Within DFT-PBEsol, CsCo2P2 [I4/mmm, #139] is found to have an E_f of -0.65 eV per atom.